Within r2SCAN, AlIn$_2$Pd$_5$ (space group Pbam, orthorhombic) is found to have a V/N of 15.9 Å³ per atom.

double perovskite RuNiLa$_2$O$_6$ was studied in r2SCAN+U, where its Curie temperature equals 76 K, its T$_{ord}$ (mean field) equals 103 K, its Weiss temperature equals -80 K and its width of the magnon spectrum equals 38 meV.

Within r2SCAN, Ru$_2$LaGe$_2$B (space group P4/mmm, tetragonal) is found to have a Ru NQCC (absolute value) of 52.3 MHz, a highest nuclear quadrupole resonance frequency of ruthenium of 15.6 MHz, a main component V$_{zz}$ of the EFG tensor at Ge of 6.69 ×10²¹ V/m², a Ge-site field-gradient asymmetry parameter of 0.00, a Ge NQCC (absolute value) of 31.7 MHz and a highest nuclear quadrupole resonance frequency of germanium of 5.28 MHz.

Within r2SCAN shifted to the HSE06 gap, SnCa$_2$S$_4$ (space group Pbam, orthorhombic) is found to have a refractive index n$_a$ at 589 nm of 2.59, a n (E ∥ b, λ = 589 nm) of 2.78 and a refractive index n$_c$ at 589 nm of 2.63.

C$_{12}$H$_{24}$Cl$_2$N$_4$NiO$_{18}$Sr$_2$ (space group P$\bar{1}$, triclinic) was studied in r2SCAN+U+rVV10, where its number of 2p electrons per nitrogen atom in filled states equals 3.3, its normalized first moment of the occupied N 2p projected density of states about the VBM equals -4.42 eV, its number of 1s electrons per hydrogen atom in filled states equals 0.4, its normalized first moment of the occupied H 1s projected density of states about the VBM equals -6.74 eV, its number of 3p electrons per chlorine atom in filled states equals 5.7 and its normalized first moment of the occupied Cl 3p projected density of states about the VBM equals -1.25 eV.

Within r2SCAN+rVV10, Pu$_2$PaNa$_3$Se$_6$ (space group C2/m, monoclinic) is found to have a number of 6d electrons per protactinium atom in filled states of 2.4, a number of 5f electrons per protactinium atom in filled states of 1.8, an E$_F$-referenced center of mass of the occupied Pa 5f partial DOS of -1.38 eV, a number of 6d electrons per plutonium atom in filled states of 1.9, a number of 5f electrons per plutonium atom in filled states of 5.5 and an E$_F$-referenced center of mass of the occupied Pu 5f partial DOS of -0.91 eV.

Within r2SCAN, AgBSe$_2$ (space group P2$_1$, monoclinic) is found to have a number of 4d electrons per silver atom in filled states of 9.8, a normalized first moment of the occupied Ag 4d projected density of states about the VBM of -3.77 eV, a number of 2p electrons per boron atom in filled states of 2.3, a number of 4p electrons per selenium atom in filled states of 4.4 and a normalized first moment of the occupied Se 4p projected density of states about the VBM of -3.47 eV.

Within r2SCAN, BiCa$_3$O$_6$ (space group R$\bar{3}$, rhombohedral) is found to have a density of states at the Fermi level of 0.67 per eV per atom.

Within r2SCAN, tetragonal NaBePO₄ (sodium beryllium phosphate) (space group I4̄) is found to have a distance to the convex hull of 43 meV per atom, an atomisation energy per atom of 5.43 eV/atom and a density ρ of 2.64 g/cm3. In experiments on NaBePO4 (beryllonite, P21/c), the density is 2.84 g/cm³.

Within r2SCAN, Au$_2$PdCr (space group P4/mmm, tetragonal) is found to have a bulk modulus K of 147 GPa.

Cu$_2$CeNaCl$_8$ (space group P$\bar{1}$, triclinic) was studied in r2SCAN+U shifted to the HSE06 gap, where its 589 nm refractive index along an indicatrix axis inclined at 52° to a equals 1.06, its 589 nm refractive index along an indicatrix axis inclined at 43° to a equals 1.71 and its principal index of refraction at λ = 589 nm with vibration direction 34° from c equals 2.02.

C$_{12}$H$_4$Cl$_4$S$_4$ (space group P2$_1$/c, monoclinic) was studied in HSE06, where its computed minimum vertical gap between the valence and conduction bands equals 3.16 eV and its computed SOC-corrected band gap equals 3.16 eV.

Within r2SCAN, Au$_8$Cu$_2$Pd$_3$ (space group P2/m, monoclinic) is found to have a real part of the dielectric function at 633 nm of -8.3 and a dielectric loss factor ε″ at 633 nm wavelength of 15.

Within HSE06, TlCuSO$_5$H (space group P2$_1$/m, monoclinic) is found to have a largest sphere-integrated Cu moment magnitude of 0.77 μB.

Within r2SCAN, Cd$_2$Rb$_3$SbO$_6$ (space group C2/m, monoclinic) is found to have an average Rb Bader charge of 0.83 e, an average Cd Bader charge of 1.25 e, an average Sb Bader charge of 2.92 e and an average O Bader charge of -1.32 e.

Within r2SCAN, Cs2TlCa2F7 (space group I4/mmm) is found to have a computed minimum vertical gap between the valence and conduction bands of 5.60 eV and a computed SOC-corrected band gap of 5.22 eV.